Simulation summary

1. BaCaSb4 (Pm): GGA-PBEsol cell length a 4.745 Å, b-axis lattice constant 4.318 Å, cell parameter along the c axis 9.265 Å